DFT results

Q: What does r²SCAN give for a freestanding [001]-oriented nanowire, 0.82 nm in diameter, of HfSi2 (#63) (12 atoms per unit cell, composition Hf4Si8, T = 300 K, transport along the wire axis) (remark: not checked against measurements; magnetic here, unlike the bulk, perhaps spuriously; functionals differ widely on its moments; another spin state competes)?
A: The ballistic quantum conductance at ΔEF = -0.2 eV is 2.11 G₀, the ballistic quantum conductance at ΔEF = -0.1 eV is 3.26 G₀, the ballistic quantum conductance at ΔEF = +0.1 eV is 3.54 G₀ and the ballistic quantum conductance at ΔEF = +0.2 eV is 3.55 G₀.